Q: What does PW91 give for the (10-10) facet of CrSb₂Ti (No. 164) (d_slab = 14.0 Å)?
A: The net moment is 0.6 μB per atom.

Q: What does GGA-PBEsol give for the (010) surface of Mg2CdZn2Te5 (Imm2) (6.7 Å film)?
A: The surface energy is 0.3 J/m².

Q: What does PBE+D3(BJ) give for Se substituting for S (next to 2 Sn and 1 Zr) in ZrSnS4 (P2/m) (1 in 16)?
A: The lattice constant a is 5.787 Å, the lattice constant b is 3.648 Å, the lattice constant c is 6.423 Å, the mean distance from the doped site to its 3 nearest neighbours is 2.706 Å and the change in volume per atom is 1.063 %.

Q: What does r²SCAN give for the (001) facet of MoSi2-type AlAu₂ (No. 139) (d_slab = 8.7 Å)?
A: The surface energy is 1.3 J/m².

Q: What does GGA-PBEsol give for a neutral missing tellurium atom in Y₂O₂Te (yttrium oxytelluride) (No. 139) (25-atom host supercell, chemical potentials taken from the elemental phases)?
A: The defect formation energy is 3.5 eV.

Task: estimate the PET-OMat-S (machine-learned potential) result for Al₉Nb₂Ti (No. 12).
Answer: energy of formation -0.4 eV per atom

Task: estimate the optB88-vdW result for sulfur-site antimony (site 2 of 2) in Pt₃S₂Se₄ (No. 156) (sublattice concentration 1/8) (remark: doubtful: the average over energy may be far from the value at the Fermi level itself, and can even change the other way).
Answer: density of states within about 0.4 eV of the Fermi level 0.231 states/eV per atom

Q: What does GGA-PBE give for the (11-20) facet of layered hexagonal aluminum nitride (No. 194) (d_slab = 9.9 Å)?
A: The surface energy is 2.0 J/m².

Q: What does PET-OMat-S+D3(BJ) (machine-learned potential) give for a neutral missing antimony atom (next to 3 Se and 3 Te) in ordered Sb₂Se₀.₅Te₂.₅ (No. 12) (30-atom host supercell, chemical potentials taken from the elemental phases)?
A: The defect formation energy is 1.5 eV.

Q: What does r²SCAN give for a freestanding sheet of NiBr₂ (nickel(II) bromide)?
A: The ionization potential is 6.7 eV.

Q: What does GGA-PBEsol give for the (11-20) facet of AgCo (No. 187) (d_slab = 6.7 Å)?
A: The mean distance to the nearest neighbour is 2.439 Å, the distance between the film's outermost nuclei is 5.686 Å and the shortest distance between two atoms is 2.197 Å.

Q: What does rev-vdW-DF2 give for Cl substituting for S (site 2 of 4) in WSSe (P3m1) (1 in 12) (remark: doubtful)?
A: The net spin moment of the cell is 0.354 μB and the largest spin moment on one atom is 0.067 μB.

Q: What does HSE06+D3(BJ) give for a neutral Br vacancy in Mg2AsBr (R3m) (28-atom cell) (remark: doubtful)?
A: The theoretical widest gap near the Fermi level is 0.298 eV.

Q: What does GGA-PBEsol give for the (101) facet of CoNiSi₄ (No. 123) (d_slab = 12.4 Å) (remark: doubtful: it includes the strain energy of another functional's geometry)?
A: The surface energy is 1.6 J/m².

Task: estimate the GGA-PBE result for the (001) facet of ordered W₀.₅Mo₀.₅ (No. 74) (d_slab = 9.0 Å).
Answer: work function 4.7 eV

Q: What does GGA-PBE give for MnRb₂S₂ (No. 72)?
A: The largest spin moment on one atom is 4.120 μB.

Q: What does r²SCAN give for a neutral Ga interstitial in zinc-blende GaSb (F-43m) (32-atom cell, Sb-rich) (remark: doubtful)?
A: The defect formation energy is 2.4 eV.

Q: What does GGA-PBE give for a neutral missing nitrogen atom (site 3 of 6) in Al₂GaN₃ (No. 8) (36-site supercell)?
A: The mean outward shift of the defect site's first shell of neighbours is -0.069 Å and the largest shift of a host atom is 0.152 Å.

Task: estimate the optB88-vdW result for Sr2LaRuO6 (R-3).
Answer: volume 15 Å³ per atom

Task: estimate the PW91 result for the (11-20) surface of CdHgSeTe (R3m) (4.6 Å film).
Answer: electron affinity 3.6 eV

Q: What does SCAN give for Mg4AsCl5 (P-62m)?
A: The energy of formation is -1.7 eV per atom.

Q: What does rSCAN give for the (001) surface of NaH (Fm-3m) (7.2 Å film)?
A: The electron affinity is 0.8 eV.

Q: What does DFT-LDA give for a freestanding sheet of Br₃F₃Sc₂ (remark: doubtful)?
A: The electron affinity is 3.7 eV.

Q: What does PET-OMat-S (machine-learned potential) give for Co₁₀Fe₂Mn₂NiPd (No. 139)?
A: The volume is 11 Å³ per atom.